DFT results

We ran PET-OMat-S (machine-learned potential) on tetragonal BaSrZr$_2$O$_6$ (space group P4/mmm, tetragonal) and found that its volume is 14.9 A^3/atom.
When trigonal HfZr$_3$Se$_8$ (space group P-3m1, trigonal) (+0.5% isotropic strain within the (0001) plane) is calculated with DFT (LDA), the theoretical bandgap energy is 0.00 eV.
We ran PBEsol+SOC on Co (space group Fm-3m) and found that its theoretical bandgap energy is 0.00 eV. In experiments on it, the band gap is 0 eV (A1, metallic, no gap).
We ran DFT (PBEsol) on orthorhombic Ta$_6$NbC$_7$ (space group Immm, orthorhombic) (+2% isotropic strain within the (010) plane) and found that its volume is 11.3 A^3/atom.
When CaPbTe2 (space group P4/mmm) is calculated with DFT (PBE) (remark: doubtful), the hole effective mass m$_h$* harmonically averaged over directions is 0.144 mₑ.
When trigonal Zn$_8$S$_7$Se (space group P3m1, trigonal) (at 10 gigapascals) is calculated with DFT (PBEsol), the relative change in volume ΔV/V$_0$ is -9.809 %.
We ran DFT (PBEsol) on double perovskite La2CrFeO6 (space group R-3) (+3% uniaxial strain along [1-100], other dimensions held) and found that its nearest-neighbor distance averaged over all atoms is 2.050 Å, its shortest Cr nearest-neighbour distance is 1.941 Å and its maximum first-shell Cr–neighbour separation r$_{max}$ is 1.961 Å.
When HfZrS3Se (space group P3m1) is calculated with MACE-MPA-0+D3(BJ) (machine-learned potential), the bulk modulus is 40 GPa.